DFT results

Formula & Symmetry & Case & Method & Remark & Initial-state O 1s core-level binding energy shift relative to pristine bulk for an atom 2.0 Å from the defect center (3rd highest value among 3 inequivalent site types at that distance) [eV] & O 1s BE shift vs. defect-free bulk in the initial-state approximation (single atom 2.0 Å from the defect centre, 2nd highest in value of 3 environments at this distance) [eV] & Initial-state O 1s core-level binding-energy shift relative to the perfect crystal (single atom 2.0 Å from the defect center, highest value among 3 inequivalent sites at that distance) [eV] & Initial-state O 1s core-level binding-energy shift relative to the perfect crystal (single atom 2.1 Å from the defect center, lower value of the 2 inequivalent sites at that distance) [eV] & O 1s BE shift vs. defect-free bulk in the initial-state approximation (single atom 2.1 Å from the defect centre, higher-valued of 2 environments at this distance) [eV] & Initial-state O 1s core-level binding energy shift relative to the pristine crystal for an atom 2.3 Å from the defect center [eV] \\
\hline
monoclinic HfO2 & P21/c & interstitial Hf, charge +4 & DFT-r2SCAN & such values missed their lab check & 1.26 & 1.58 & 1.89 & 1.18 & 1.35 & 1.11 \\